DFT results

gas-phase reaction MoCp(allyl)(CO)2 + NH3 → MoCp(NH2)(CO)2 + propene by PBE0-D3(BJ) (remark: not checked against measurements; the barrier from the reactants' complex may be much higher) -> enthalpy of activation at 298 K (one step, relative to separated reactants) 111.4 kJ mol⁻¹, entropic term ΔS‡ of the one-step barrier at 298 K and 1 bar, measured from separated reactants -146 J/(mol K)
(01-12) InF3, reaction In* + 3 F* + Hacac(g) → In vacancy + InF2(acac)(g) + HF(g) at a top In atom (originally bonded to 6 F), simulation cell with a 1.17 nm² cross-section parallel to the surface by rev-vdW-DF2//r2SCAN+rVV10 (remark: r2SCAN+rVV10 missed its lab check on which materials etch) -> overall reaction energy, normalized per atom removed 3.51 eV
cubic Y2O3 [Ia-3, no. 206], Na(Y) defect, lattice site of multiplicity 8 and Wyckoff letter a, bonded to 6 O, bond lengths averaging 2.28 Å by r2SCAN with HSE06 band edges + a polaron self-interaction correction (remark: the host's gap may be too narrow; the carriers probably lie mostly on the host's atoms) -> transition level ε(−/2−) measured from the VBM 1.52 eV, transition level ε(−/2−) measured down from the CBM 4.14 eV
fluorinated wurtzite ZnO(10-10), with 11.9 F per nm², surface Zn atom (bonded to 2 F and O, and to Cl of the adsorbate; 1.4 Å below the adsorbate-free surface's top heavy atom) beside reacted HfCl4 (split into Cl3Hf (on F, O and Zn) and Cl (on Zn)), coverage = 0.75/nm2 by r2SCAN ΔSCF on r2SCAN+rVV10 geometries (remark: its lab check passed, but had no case like this; the surface is metastable, as it has a lower form; other products may be lower) -> binding energy offset of the zinc 2p3/2 photoemission peak from the substrate's own peak 1.23 eV, ΔBE_initial(Zn 2p3/2) vs. substrate peak 0.66 eV, Zn 2p3/2 final-state shift vs. the substrate line 0.57 eV
aqueous conversion of [GeCl(H2O)2]⁺ (trigonal pyramidal, singlet) to [GeCl(H2O)3]⁺ (seesaw, singlet), balanced with H2O(l) by LC-ωPBE-D3(BJ)/SMD//B3LYP-D4 with no outer waters (remark: not checked against measurements) -> standard Gibbs energy change at 25 °C 9.0 kJ mol⁻¹
second transition state in the aqueous cleavage of the Si-O bond of Si(CH3)3-OSi(OH)3 (a cluster model of a silylated oxide or low-k film) by HF with acetic acid, 3 further explicit waters, etchant at 1 mol/L, its parts already together, associative path; at this point: Si-O breaks and 3 H transfers by ωB97M-V/SMD//B3LYP-D4 -> Si(central)–O(leaving) Wiberg index 0.31, IAO charge on the central Si atom 1.55 e, intrinsic atomic orbital (IAO) charge of the departing oxygen -0.98 e
clean a-InGaZnO4 slab, surface O atom (bonded to Ga, and to Al of the adsorbate; 0.4 Å below the adsorbate-free surface's top heavy atom) beside the adsorbed product of the step AlMe2* → AlMe* + Me* (earlier: AlMe3 monomer dissociates at its bond to Me), coverage = 0.86/nm2 by PBEsol ΔSCF on r2SCAN+rVV10 geometries (remark: its lab check passed, but had no case like this; one small patch, and a learned potential made the glass; the product may have lower forms) -> O 1s XPS binding energy referred to the vacuum level of the surface before adsorption and calibrated to a single measured peak 536.12 eV, binding energy offset of the oxygen 1s photoemission peak from the substrate's own peak 0.04 eV
aqueous cleavage of the Si-O bond of Si(CH2Cl)(OH)2-OSiH3 (a cluster model of a low-k film or a silane's monolayer) by HF with H3O⁺, 3 additional explicit water molecules, 1 M preassociated etchant, alternative associative pathway, not the lowest path found by ωB97M-V/C-PCM//B3LYP-D4 (remark: this method missed its lab check; the vibrations don't confirm a saddle) -> largest free energy barrier at 25 °C measured from the reactants or any preceding minimum 81.7 kJ mol⁻¹
ligand detachment step [Al(CH3CH(CH2)CH3)(Me-amd)]_ad → [Al(CH3CH(CH2)CH3)]_ad + [Me-amd]_ad on the Al/Rh-terminated RhAl(110) slab, Me-amd: N,N'-dimethylacetamidinate by harmonic transition-state theory on rev-vdW-DF2 (remark: this method missed its lab check on barriers; DFT didn't follow the whole path) -> log10(kf/s⁻¹) at 200 °C 7.0, log10(kf/s⁻¹) at 300 °C 8.0, log10(kf/s⁻¹) at 400 °C 8.7, log10 of the reverse reaction rate per site in s⁻¹ at unit coverages and 300 °C 10.1
hexagonal MoSi2(10-11) surface reaction Si2H6(ad) + Cl(ad) → SiH3SiH2(ad) + HCl(ad) (Si termination) by optB88-vdW//rev-vdW-DF2 (remark: not checked against measurements; a bond is so stretched that an adsorbate may be little more than its pieces) -> ΔE_rxn (species adsorbed separately) 0.61 eV
gaseous SnCl2(NCMe)⁻, doublet, in loosely held pieces, anion of: (acetonitrile)dichlorotin by ωB97X-D3(BJ) -> Sn Hirshfeld charge -0.10 e, per-atom Cl Hirshfeld charge -0.39 e, Hirshfeld spin population ρ_spin(Sn) 0.86, Hirshfeld Nα − Nβ for each Cl atom 0.05
Rh self-diffusion along the coincidence interface of Rh(111) with β-Si3N4(0001), 25:3 lattice match, 30° rotation, strains of 2% and 2% in Si3N4 by r2SCAN meta-GGA (remark: this method missed its lab check; an idealized interface) -> Q = E_f + Em along [-101] (E_f = 0 if no defect must form) 1.96 eV, Q = E_f + Em along [1-21] (E_f = 0 if no defect must form) 1.96 eV, minimum activation energy over directions, referenced to bulk diffusion -1.74 eV